Simulation summary

Cd4SnTe5 in I4/mmm, in the Ca4SnTe5 lattice / r2SCAN / density of states within about 0.2 eV of the Fermi energy: 0.257 states/eV per atom